We ran GGA-PBEsol on orthorhombic Ba2GaAsP [Pmmn] and found that its bulk modulus is 37 GPa.

We ran PET-MAD-S 1.6 (machine-learned potential) on orthorhombic Rb2PdF3Cl [Amm2] and found that its bulk modulus is 21 GPa.